Simulation summary

According to EAM (force field), trigonal Al3NiFe2 (P-3m1) has a transverse speed of sound in a polycrystal of 2.575 km/s and an elastic Debye temperature of 360.8 K.
At the DFT-PBEsol level, the (100) surface of Hf4ZrC5 (C2/m) (14.1 Å film) shows a mean distance to the nearest neighbour of 2.217 Å, a distance between the film's outermost nuclei of 12.83 Å and a shortest distance between two atoms of 2.117 Å.
At the EAM (force field) level, the (001) surface of MoSi2-type Au2Al (I4/mmm) (13.1 Å film) shows a surface energy of 1.4 J/m².
According to DFT (r2SCAN), the rhombohedral AlScMgO4 (11-20) surface (R3m) (4.9 Å film) has an electron affinity of 1.7 eV.
According to DFT-PBE, the rhombohedral ordered In0.2Ga0.4Al0.4As (11-20) surface (R3m) (8.1 Å film) has an electron affinity of 4.0 eV.
At the DFT (LDA) level, the trigonal CuAuSb2 (10-10) surface (P-3m1) (7.4 Å film) (remark: doubtful: it includes the strain energy of another functional's geometry) shows a surface energy of 0.5 J/m².
At the DFT-PBEsol level, a (100) thin film of CaCO (about 9 Å thick, with Si for the outermost C) shows a work function of 4.1 eV.
At the DFT-PBE level, a neutral cadmium vacancy defect (site 5 of 5) in rhombohedral Zn2Cd5SSe6 (R3m) (42-atom cell, from the pure elements) (remark: doubtful: it includes the strain energy of another functional's geometry) shows a defect formation energy of 2.9 eV.